Computed values

| formula | case | functional | remark | result |
|---|---|---|---|---|
| otherwise clean Si(001)-(2×1) with rebonded SB step edges | reaction H* + H* → H2(g) (recombinative desorption) at the two atoms of the upper terrace's last dimer (Si-H and Ge-H), surface supercell of 4.73 nm² | RPBE//r2SCAN+rVV10 | not checked against measurements; a structure isn't fully relaxed; includes a rearrangement after desorption; its electronic state is in doubt; other bonds change too; the steps were kept buckled, though a level form with spins is lower in some methods | desorption energy of the gaseous product -0.24 eV |
| α-quartz SiO2(10-10) with 7.6 vicinal silanols per nm² | etch step (*O)3SiF + HF(g) + H2O(g) → (*O)2SiF2 + *OH + H2O(g) (HF breaking the Si-O back bond, with H2O as the proton's relay), cell area 1.31 nm² | HSE06-D3(BJ)//r2SCAN+rVV10 | not checked against measurements; a better way to the gas may need less; the reference surface relaxed to a lower form | product desorption energy 0.46 eV |
| clean TiN(100) surface | etch step *Ti + *NH2 + HCl(g) → *Ti-Cl + NH3(g) (HCl turning NH2 into NH3; once the site has reacted with 2 HCl), cell area 1.16 nm² | rev-vdW-DF2//r2SCAN+rVV10 | not checked against measurements; a better way to the gas may need less | product desorption energy 1.31 eV |
| Si(100)(2×1) with two H atoms per dimer (one on each Si) | etch step (*O)(*Si)(*SiH)SiF + HF(g) + H2O(g) → (*Si)(*SiH)SiF2···*OH + H2O(g) (HF adding across the Si-O back bond, with H2O as the proton's relay; O inserted in one of its back bonds), in-plane cell area of 1.18 nm² | HSE06-D3(BJ)//r2SCAN+rVV10 with a CCSD(T) cluster correction | not checked against measurements; a better way to the gas may need less | desorption energy of the gas-phase product 0.69 eV |
| hydroxylated rutile-SnO2(110) carrying 4.7 terminal OH nm⁻² and 4.7 bridging OH nm⁻² | reaction O-Sn(NMe2)3* + H2O → O-Sn(NMe2)2(OH)* + HNMe2 (co-reactant's ligand exchange; following O-H* + Sn(NMe2)4 → O-Sn(NMe2)3* + HNMe2; the grafted Sn is bonded to one O and one OH of the surface), surface supercell of 1.29 nm² | rev-vdW-DF2//r2SCAN+rVV10 | not checked against measurements; includes a rearrangement after desorption; other bonds change too; sensitive to the slab's thickness | desorption energy of the gaseous product -0.56 eV |
| H-covered Ge(001)-2×1, strained by −1.5% in its plane | reaction H* + H* → H2(g) (recombinative desorption; both atoms leave one Ge atom) with both atoms from the first of two neighbouring top atoms that aren't dimerised (GeH-H and GeH-H), 2.48 nm² cell | HSE06-D3(BJ)//r2SCAN+rVV10 | not checked against measurements; includes a rearrangement after desorption | desorption energy of the gaseous product -0.08 eV |
| Mo(110) with its terrace covered by 3.6 Cl per nm² | etch step *MoOCl2 + *Cl → MoOCl3(g) (the Mo is an adatom, and takes Cl from the terrace), cell area 1.12 nm² | rev-vdW-DF2//r2SCAN+rVV10 | not checked against measurements; a structure isn't fully relaxed; the open-shell product is less sure | desorption energy of the gas-phase product from its most stable adsorbed configuration found 5.19 eV |
| clean (0001)-oriented α-Al2O3 slab | etch step *OH + *OH → *O + H2O(g) (H2O forming from OH and a neighbouring OH; once the site has reacted with 2 HCl), cell area 1.37 nm² | HSE06-D3(BJ)//r2SCAN+rVV10 | not checked against measurements | product desorption energy 1.34 eV |
| hydroxylated monoclinic ZrO2(001), with 7.5 bridging OH per nm² | etch step *Zr + *OH + HCl(g) → *Zr-Cl + H2O(g) (HCl turning OH into H2O), in-plane cell area of 1.07 nm² | r2SCAN+rVV10 | not checked against measurements; a better way to the gas may need less | desorption energy of the gas-phase product 1.20 eV |
| bare tetragonal SrTiO3(001), TiO2-ended | etch step *OH + *OH → *O + H2O(g) (H2O forming from OH and a neighbouring OH; once the site has reacted with 2 HBr), 1.21 nm² cell | rev-vdW-DF2//r2SCAN+rVV10 | not checked against measurements; a better way to the gas may need less | product desorption energy 1.08 eV |
| bare rutile TiO2(110) | etch step *Ti + *OH + HCl(g) → *Ti-Cl + H2O(g) (HCl turning OH into H2O; once the site has reacted with 1 HCl), 1.15 nm² cell | ωB97M-V//r2SCAN+rVV10 | not checked against measurements; a better way to the gas may need less; sensitive to the slab's thickness | product desorption energy 1.95 eV |